According to r2SCAN, AcAu₂Cd₄ (100) in I4/mmm has a surface energy of 0.66 J/m2.

According to r2SCAN+rVV10, Bi₂NiO₆Pb in P2₁/c has a largest atomic moment of 1.60 μB, a magnetisation of 0.00 T and a lead of parallel spins over the best other order of -17 meV per magnetic atom.

According to r2SCAN, Au₃Nb in P4/mmm has a volume of 17.5 Å³/atom.

At the r2SCAN+rVV10 level, As₂BaIr (010) in Cmcm shows a work function of 4.32 eV.

According to r2SCAN, AlCo₂Gd₂ in Immm has an energy of formation of -0.23 eV/atom.

At the r2SCAN+rVV10 level, CdMgP₄Sn₂ (100) in I4̄ shows a surface energy of 0.89 J/m2.

At the r2SCAN level, the (111) surface of Zr4Pd2N in Fd-3m (remark: on the Zr3N side of (111), O next to Zr, H to N and Zr) shows a barrier to splitting adsorbed H2O in r2SCAN of 0.04 eV and a transition-state energy for splitting H2O in r2SCAN of -0.971 eV.

At the the study of adsorption in BEEF-vdW (on RPBE's structures) level, Ag₅Au₄ (301) in I4/mmm shows a spread of the adsorption energy of H over BEEF-vdW's ensemble of 0.15 eV, a spread of the adsorption energy of OOH over BEEF-vdW's ensemble of 0.27 eV and a spread of the adsorption energy of H less that of OOH over BEEF-vdW's ensemble of 0.29 eV.

According to r2SCAN, Be₁₂Ta (310) in I4/mmm has a surface energy of 2.60 J/m2.

According to r2SCAN, BHf₅Pb₃ (101̄0) in P6₃/mcm has a surface energy of 1.18 J/m2.

At the r2SCAN+rVV10 level, HgMgSeTe in R3m shows a bulk modulus of 44 GPa.

According to r2SCAN+rVV10, AlGeSe in R-3m has a net moment of 0.00 μB/atom.

According to r2SCAN+rVV10, Mg2GaPN4 in Pc has a bulk modulus of 174 GPa.

At the HSE06 level, Ba₁₆Cu₃₂O₃₁S in Imm2 shows a volume of 17.0 Å³/atom.

According to r2SCAN, Cs₃InO₃ in P2₁/c has a density of 5.27 g/cm³, an energy above competing phases of -21 meV/atom and a cohesive energy of 3.37 eV/atom.

At the r2SCAN level, Nb8Rh23Ag in P4/mmm shows a shear modulus of 149 GPa and a Young's modulus of 376 GPa.